| crystal | system | method | remark | absolute IR intensity A per cell (E-field perpendicular to the surface) [km/mol] |
|---|---|---|---|---|
| (101)-oriented alpha-cristobalite SiO2 with 4.9 Q3 Si-OH surface sites per nm² | band of the rock of NH2 bonded to N (mixed with the bend of NH bonded to Mo and N; one mode per cell) at the reacting site after the step O-MoCl4* + N2H4 → O-MoCl3(NHNH2)* + HCl (earlier: MoCl5 binds at O-H and loses Cl as HCl), simulation cell of 1.6 nm² | rev-vdW-DF2 | not checked against measurements; the product may have lower forms | 0.2 |